Calculated properties

* CaMg$_3$O$_4$ (Cmmm): derived from r²SCAN and from AFQMC on cohesion (with the RPA's size correction) cohesive energy per volume by AFQMC 0.495 eV/Å³
* LiScO2 (I41/amd): derived from r²SCAN and from AFQMC on cohesion (with the RPA's size correction) cohesive energy per volume by AFQMC 0.596 eV/Å³
* MgZnSi$_2$P$_4$ (I$\bar{4}$): derived from r²SCAN and from AFQMC on cohesion (with the RPA's size correction) cohesive energy per volume by AFQMC 0.189 eV/Å³
* ScAlCO (P6$_3$mc): derived from r²SCAN and from AFQMC on cohesion (with the RPA's size correction) cohesive energy per volume by AFQMC 0.550 eV/Å³
* LiTlO$_2$ (I4$_1$/amd): derived from r²SCAN and from AFQMC on cohesion (with the RPA's size correction) cohesive energy per volume by AFQMC 0.303 eV/Å³
* NaAl(PO4)F (C2/c): derived from r²SCAN and from AFQMC on cohesion (with the RPA's size correction) cohesive energy per volume by AFQMC 0.534 eV/Å³
* BeZnSi$_2$P$_4$ (I$\bar{4}$): derived from r²SCAN and from AFQMC on cohesion (with the RPA's size correction) cohesive energy per volume by AFQMC 0.224 eV/Å³